Q: What does DFT-r2SCAN give for Ni on C's site in C (Fd-3m) (charge +2)?
A: The nearest-neighbor Ni–C distance (4 C atoms) is 1.77 Å and the radial force constant kr between Ni and each of its 4 nearest C neighbours is 21.5 eV/Å².